First-principles data

surface obtained by adding 4.6 H atoms per nm² to bare Cu(111), recoil ejection of Cu from the surface, Cu kicked along the outward surface normal with 5.359 eV, bonded by 9 Cu-Cu and 2 Cu-H bonds, 0.91 Å beneath the topmost atom, 0.66 nm² supercell, T = 0 K, single trajectory by r2SCAN molecular dynamics → normal translational energy En of Cu at time 13.99 fs 5.07 eV, normal translational energy En of Cu at time 27.19 fs 4.64 eV, normal translational energy En of Cu at time 40.39 fs 3.96 eV, normal translational energy En of Cu at time 55.79 fs 2.97 eV, normal translational energy En of Cu at time 73.39 fs 2.00 eV, normal translational energy En of Cu at time 97.59 fs 0.95 eV